First-principles data

| Compound | Symmetry | Case | Theory | Result |
|---|---|---|---|---|
| TaMo6 | R-3m | +2% biaxial strain in the (0001) plane, other dimensions held | MACE-MPA-0 (machine-learned potential) | strain energy 24.98 meV/atom; mean in-plane normal stress in the tension-positive convention 11.81 GPa |
| wolframite-type ScTaO4 | P2/c | -1% uniaxial strain along [100] | PET-OMat-S+D3(BJ) (machine-learned potential) | strain energy 0.553 meV/atom; uniaxial stress (tension positive) -1.484 GPa |